formula & symmetry & system & theory & remark & total energy per atom referenced to the zinc-blende (B3) structure [meV per atom] \\
\hline
wurtzite zinc oxide & - & - & LDA & - & -6.41 \\
rock-salt aluminum arsenide & - & - & LDA & doubtful: it includes the strain energy of another functional's geometry & 210.2 \\
wurtzite InP & P63mc & - & RPBE & - & 5.88 \\
ordered Sn0.5Ge0.5 & P6_3/mmc & - & PET-MAD-S 1.6 (machine-learned potential) & - & 310.4 \\
rock-salt magnesium telluride & - & initial structure: P3221 & AM05 & - & 23.14 \\
wurtzite zinc telluride & P6_3mc & - & r2SCAN & - & 5.68 \\
boron phosphide (BP) & P6_3/mmc & - & rSCAN & doubtful: it includes the strain energy of another functional's geometry & 388.0 \\
wurtzite cadmium sulphide & - & - & PBEsol & - & -1.61 \\